## amorphous InGaZnO4 (cooled at 270 K/ps), In atom (neighbours O at 2.05, 2.06, 2.08 and 2.08 Å; nearest metal Zn at 3.00 Å; 2.4 Å from the defect) at an O vacancy (charge +2; the missing O was bonded to 1 In and 2 Zn; nearest metals Zn at 1.9 Å, Zn at 2.3 Å, In at 2.4 Å, Zn at 3.3 Å and In at 3.3 Å)
HSE06 on r2SCAN geometries results
remark: such values missed their lab check, which had only other elements; a learned potential made the glass
¹¹⁵In NMR quadrupolar coupling parameter C_Q: 535 MHz
electric field gradient asymmetry parameter: 0.47

## methylated amorphous SiO2 as a model for SiOCH, with 2.8 Si–CH3 nm⁻² and 1.4 OH nm⁻², reaction butanal → C4H8O(CH3)* (in which the surface's Si-C bond parts, with what it took from the surface in brackets), A = 1.45 nm² per cell
r2SCAN+rVV10 results
remark: one patch of a glass that a learned potential made; the slab may have a lower form
dTS(O–Si) of the bond formed in the reaction: 1.82 angstrom
C-C separation at the saddle point (bond formed in the reaction): 2.00 angstrom
dTS(Si–C) of the bond cleaved in the reaction: 2.08 angstrom
lower bound on the imaginary frequency along the reaction coordinate at the transition state: 513 cm⁻¹